orthorhombic La3GeSe2 in Immm, #71 by r2SCAN+rVV10 → electrons per atom (filled shells, La 5d) 2.0, electrons per atom (filled shells, La 4f) 0.2, band centre from the Fermi level (filled shells, La 4f) -2.13 eV, electrons per atom (filled shells, Ge 4s) 1.3, band centre from the Fermi level (filled shells, Ge 4s) -7.71 eV, electrons per atom (filled shells, Ge 4p) 3.0
CaLaPt2Zn2 in P-3m1 by DFT-r2SCAN → calculated band gap with spin-orbit coupling 0.00 eV
orthorhombic ScMgCsF6 in Imma, #74 by DFT-r2SCAN → hole mass (along c) 16 m_e, hole mass (along a) 19 m_e, hole mass (along b) 32 m_e
rhombohedral Rb2RhI6O18 in R-3, #148 by r2SCAN shifted to the HSE06 gap → refractive index at 589 nm (across c) 2.18, refractive index at 589 nm (along c) 2.17
orthorhombic Sr2SnO4 (distrontium stannate) in Pbam, #55 by DFT-r2SCAN → mean Bader charge (Sr) 1.58 e, mean Bader charge (Sn) 2.46 e, mean Bader charge (O) -1.40 e
rhombohedral PdCo in R-3m, #166 by DFT-r2SCAN → mean interband ε2 from 800 to 2500 nm 38
La6RhIrIn2 in R-3 by DFT-r2SCAN → permittivity at 633 nm (ε1) -2.8, permittivity at 633 nm (ε2) 21
tetragonal Pd2GdGe2 in I4/mmm, #139 by DFT-r2SCAN → net moment 0.00 μB per atom
cubic HfTe3O8 in Ia-3, #206 by DFT-r2SCAN → mean Bader basin volume (Hf) 9.8 Å³, mean Bader basin volume (Te) 18.2 Å³, mean Bader basin volume (O) 14.8 Å³
cubic CeLiFr2Cl6 in Fm-3m, #225 by r2SCAN+U → energy above hull 0.0 meV/atom, density 4.31 g/cm³
monoclinic RhAcBa2O6 in C2/m, #12 by DFT-r2SCAN → site moments (Rh) 0.97 μB
orthorhombic Zn2AgSr in Pmn21, #31 by DFT-r2SCAN → colour CIELAB (L*) 88, colour CIELAB (a*) -1, colour CIELAB (b*) 6, colour CIELAB (C*) 6